Formula & System & Functional & Remark & Thermochemical threshold at 0 K [eV] \\
\hline
the gas-phase dissociative ionization e⁻ + CrO2(OH)2 → CrO(OH)2 + O⁺ + 2 e⁻ & - & CCSD(T)//ωB97X-D3(BJ) & not checked against measurements; a large triples correction & 18.35 \\
the gas-phase dissociative electron attachment e⁻ + ZnH(SiMe3) → ZnH⁻ + SiMe3 & - & CCSD(T)//ωB97X-D3(BJ) & not checked against measurements & 2.16 \\
dissociative electron attachment to gas-phase SeO$_2$(OH)$_2$ forming OH⁻ and SeO$_2$(OH) & - & B2GP-PLYP-D3(BJ)//ωB97X-D3(BJ) & not checked against measurements & 1.04 \\
the gas-phase dissociative electron attachment e⁻ + CHClI → CClI + H⁻ & - & r2SCAN-D4//ωB97X-D3(BJ) & not checked against measurements & 3.16 \\
the gas-phase dissociative ionization e⁻ + SiCpMe2 → SiMe2⁺ + Cp + 2 e⁻ & - & ωB97M-V//ωB97X-D3(BJ) & not checked against measurements & 9.60 \\
gas-phase ion-pair formation e⁻ + Hhfac → hfac⁺ (rearranged) + H⁻ + e⁻ & parent molecule: hexafluoroacetylacetone (enol), hfac: the neutral radical of the hexafluoroacetylacetonato ligand & B2GP-PLYP-D3(BJ)//ωB97X-D3(BJ) & not checked against measurements & 13.71 \\
the gas-phase dissociative electron attachment e⁻ + InBr3(NCMe) → InBr2(NCMe) + Br⁻ & NCMe: acetonitrile & PBE0-D3(BJ)//ωB97X-D3(BJ) & not checked against measurements & 0.12 \\
gas-phase ion-pair formation e⁻ + Ta(iPr)Cl4 → Ta(iPr)Cl3⁺ (rearranged) + Cl⁻ + e⁻ & - & B2GP-PLYP-D3(BJ)//ωB97X-D3(BJ) & not checked against measurements & 6.88 \\